| Formula | Symmetry | System | Method | Remark | Equilibrium activation energy Q for diffusion via N vacancies in the Nb-rich limit, measured from its lowest-energy site [eV] | Equilibrium activation energy Q for diffusion via N vacancies in the N-rich limit, measured from its lowest-energy site [eV] |
|---|---|---|---|---|---|---|
| niobium nitride (NbN) | P-6m2 | Bi dissolved, rich limits set by the pure elements or spontaneous vacancies, ignoring other compounds | RPBE on r²SCAN geometries | the same calculation in r2SCAN missed its lab check; this route is in doubt | 8.33 | 14.06 |